Calculated properties

r2SCAN+rVV10 predicts that tetragonal P42/nmc Hf0.25Zr0.75O2 with Gd substituting 12.5% of the cation sites and charge-compensating vacancies on 3.12% of the O sites (stress-free, Zr21Hf7Gd4O62 SQS supercell, one configuration) (remark: the tetragonal cell is distorted, and is tetragonal only on average) has a cell volume normalised by the number of cation sites of 34.01 Å³.

r2SCAN+rVV10 gives Zn and Zr co-doped wurtzite GaN (8.33% and 8.33% of cation sites, respectively) ((0001) film, in-plane biaxial strain 0%, a single quasi-random Ga40Zn4Zr4N48 configuration) a cell volume normalised by the number of cation sites of 23.37 Å³, a c/a ratio of 1.611, a mean internal coordinate u of 0.3800 and an average biaxial film stress σf (compressive negative) of 0.0 GPa.

r2SCAN+rVV10 gives polar orthorhombic (Pca21) Hf0.5Zr0.5O2 with Ti on 12.5% of the cation sites (stress-free, one quasi-random Hf14Zr14Ti4O64 cell, lowest unconstrained path found for polarization reversal in 32 formula units) (remark: the saddle is unconfirmed) a VTS per cation of 33.39 Å³ and a calculated band gap (at the transition state) of 3.6 eV.

r2SCAN+rVV10 predicts that antipolar orthorhombic (Pbca) ZrO2 with Sr on 6.25% of the cation sites and compensating vacancies on 3.12% of the O sites, with the dopants filling adjacent cation planes in turn, normal to the polar phase's c axis (Zr30Sr2O62 periodic cell, no epitaxial constraint, relaxed lattice) has a cell volume normalised by the number of cation sites of 34.23 Å³.

r2SCAN+rVV10 predicts that wurtzite ZnO with Li on 4.17% of the cation sites and Sc on 4.17% of the cation sites (stress-free, one quasi-random Zn44Li2Sc2O48 cell) has a cell volume normalised by the number of cation sites of 23.46 Å³, a c/a ratio of 1.602 and a mean internal coordinate u of 0.3814.

r2SCAN+rVV10 predicts that the antipolar Pbca phase of ZrO2 with Sb substituted on 12.5% of the cation sites and 3.12% of the O sites vacant for charge compensation (stress-free, Zr28Sb4O62 SQS supercell, one configuration) has a cell volume normalised by the number of cation sites of 34.38 Å³.

r2SCAN+rVV10 gives antipolar orthorhombic (Pbca) ZrO2 with Y on 12.5% of the cation sites and compensating vacancies on 3.12% of the O sites, with the dopants filling adjacent cation planes in turn, normal to the polar phase's c axis (stress-free, Zr28Y4O62 cell) a cell volume normalised by the number of cation sites of 34.33 Å³.

r2SCAN+rVV10 gives La-doped monoclinic Hf0.5Zr0.5O2 (P21/c) with La on 6.25% of cation sites and charge-compensating vacancies on 1.56% of O sites (εxx = εyy = +2% referred to the polar phase's (111) plane, this phase's own lowest-energy orientation, one SQS realization, Hf15Zr15La2O63) a cell volume normalised by the number of cation sites of 34.20 Å³ and an average biaxial film stress σf (compressive negative) of -1.7 GPa.

r2SCAN+rVV10 predicts that Pca2_1 ZrO2:(Y,Ti) with 6.25% Y and 3.12% Ti on the cation sublattice and 1.56% charge-compensating V_O on the O sublattice (zero pressure, single Zr29Y2TiO63 SQS realization, uniform (no nucleation or domain walls) switching via Pbcm with through-plane O displacement past the cations) has a VTS per cation of 33.50 Å³ and a calculated band gap (at the transition state) of 3.4 eV.

r2SCAN+rVV10 predicts that Pca2_1 Hf0.5Zr0.5O2:(Y,Ce) with 6.25% Y and 3.12% Ce on the cation sublattice and 1.56% charge-compensating V_O on the O sublattice (stress-free, Zr15Hf14Y2CeO63 SQS supercell, one configuration) has a cell volume normalised by the number of cation sites of 34.07 Å³ and an average anion off-centring along the polar direction, relative to the fluorite sites of 0.264 angstrom.

r2SCAN+rVV10 predicts that rock salt-type Al0.75Sc0.25N:In (12.5% of cations) (stress-free, Al30Sc12In6N48 SQS supercell, one configuration) has a cell volume normalised by the number of cation sites of 19.29 Å³.

r2SCAN+rVV10 predicts that wurtzite Al0.67Sc0.33N with O on 6.25% of the anion sites and compensating vacancies on 2.08% of the cation sites (stress-free, one quasi-random Al31Sc16N45O3 cell, lowest unconstrained path found for polarization reversal in 48 formula units) has a VTS per cation of 23.19 Å³, an axial ratio c/a of the saddle-point configuration of 1.511 and a calculated band gap (at the transition state) of 3.3 eV.